ZnCd2Hg3S3Te3 (space group Cm); HSE06 hybrid DFT; computed band gap: 0.18 eV
PtNiGeSi, (110)-oriented film, t_film ≈ 7 Å, surface ∥ parent {110}_tet; DFT (PBEsol) (remark: doubtful); density of states within about 0.2 eV of the Fermi level: 0.305 states/eV per atom
ordered Zr0.25Ti0.75Si (space group Pm), neutral Ti vacancy defect (site 2 of 3), 32-atom supercell, elemental reference states; DFT-LDA (remark: doubtful: it includes the strain energy of another functional's geometry); defect formation energy: 3.53 eV
Fe3Co (space group Cmmm), (0 1 0) surface, slab thickness = 8.1 Å; WC (remark: doubtful: it includes the strain energy of another functional's geometry); surface energy: 2.70 J/m²
Mg2SnZnO4 (space group Cmmm); DFT (PBEsol) (remark: doubtful: the cell and its end members may not have kept one structure); energy of mixing from Mg3ZnO4 and Sn3ZnO4 in the Cmmm structure: 150.5 meV/atom
ordered Sn0.5Si0.5O2 (space group Cmmm), In on the Si site, 1/4 substitution; DFT (PBEsol) (remark: doubtful); net spin moment of the cell: 0.108 μB; largest spin moment on one atom: 0.013 μB
ordered Ge0.5SiSn0.5C (space group Cm), neutral C vacancy defect (next to 3 Si and 1 Sn), 36-atom supercell, elemental reference states; r2SCAN meta-GGA; defect formation energy: 1.71 eV
ordered W0.5Mo0.5Se2 (space group P-3m1), neutral interstitial H, 36-atom supercell, elemental reference states; optB86b-vdW (remark: doubtful: it includes the strain energy of another functional's geometry); defect formation energy: 1.16 eV
TaNbO5 (space group Cm), neutral O vacancy defect (site 2 of 4), 28-atom supercell, elemental reference states; r2SCAN meta-GGA (remark: doubtful: it includes the strain energy of another functional's geometry); defect formation energy: 6.31 eV
ordered In0.5Ga0.5P0.75As0.25 (space group Amm2); DFT (PBEsol); volume: 23.3 Å³ per atom
BaPb3 (space group R-3m); PBE+D3(BJ); density of states within about 0.4 eV of the Fermi level: 0.443 states/eV per atom
GeBi2S2Te2 (space group R3m), free-standing 2D crystal, 2 monolayers; rVV10 (remark: doubtful); computed band gap: 0.18 eV
Ba2LaNbO6 (space group C2/m), (0 1 0) surface, slab thickness = 12.1 Å; DFT (PBEsol); mean distance to the nearest neighbour: 2.152 Å; distance between the film's outermost nuclei: 11.32 Å; shortest distance between two atoms: 1.825 Å
MoP2 (space group Cmc21), (010) surface, 5.6 Å film; WC; work function: 4.95 eV
orthorhombic perovskite BaZrS3, (0 0 1) surface, slab thickness = 14.1 Å; DFT (PBE); surface energy: 0.48 J/m²
PtCoO2 delafossite, (11-20) surface, slab thickness = 5.6 Å; DFT (PBEsol); surface energy: 1.82 J/m²
CrSBr (space group Pmmn), free-standing 2D crystal, 2 monolayers; rev-vdW-DF2; electron affinity: 5.54 eV
HfSnS2Se2 (space group Pm); PBE+D3(BJ); lowest optical phonon at the zone centre (negative if imaginary): 50.98 cm⁻¹
ordered Ge1.5Si1.5N4 (space group Pm), Al on the Si site (site 2 of 3), 1/6 substitution; DFT (PBEsol) (remark: doubtful: the moment doesn't fit the electron count, so bands are partly filled on this k-mesh); net spin moment of the cell: 0.686 μB; largest spin moment on one atom: 0.130 μB
1T-PtSSe; DFT (PBE) (remark: doubtful); density of states within about 0.2 eV of the Fermi level: 0.143 states/eV per atom
Ge7Si5 (space group P3m1); DFT (PBE); energy of formation: 0.04 eV per atom
alpha-NaS, (10-10) surface, slab thickness = 4.4 Å; PET-OMAD-S (machine-learned potential); surface energy: 0.43 J/m²
ordered In0.5Al0.5Sb (space group P3m1); DFT (PBEsol); lattice constant a: 4.484 Å; lattice constant c: 21.97 Å
Rb2LiFeF6 (space group P-3m1); DFT (PBE); lattice constant a: 6.077 Å; lattice constant c: 5.130 Å; density: 3.519 g/cm³; mean distance to the nearest neighbour: 2.189 Å; shortest distance between two atoms: 1.963 Å
Nb3W2C2N3 (space group P3m1), neutral interstitial O, 40-atom supercell; DFT (PBE); largest shift of a host atom: 0.692 Å
Au5Sb (space group R32), Ge substituting for Sb, 1 in 4; PET-MAD-S 1.6 (machine-learned potential); substitution energy: 0.05 eV
Hf4CN3 (space group Cmmm); DFT (PBEsol); density of states within about 0.4 eV of the Fermi level: 0.251 states/eV per atom
InGaPAs (space group Cm), neutral P-on-As antisite (next to 1 Ga and 3 In), 36-atom cell, from the pure elements; r2SCAN meta-GGA (remark: doubtful: it includes the strain energy of another functional's geometry); defect formation energy: 0.05 eV
TiCuAl4 (space group I4/mmm); DFT-LDA (remark: doubtful); density of states within about 0.4 eV of the Fermi level: 0.757 states/eV per atom
CdCl2-type CdBr2 (space group R-3m), free-standing 2D crystal, 1L nanosheet; r2SCAN+D3(BJ); ionization potential: 7.59 eV
CuZnAl4 (space group I422), Li on the Cu site, 1/4 substitution; DFT (PBEsol); density of states within about 0.4 eV of the Fermi level: 0.279 states/eV per atom
ordered PtS0.25Se1.75 (space group Pm), free-standing 2D crystal, 1L nanosheet; r2SCAN+D3(BJ); cleavage energy: 0.42 J/m²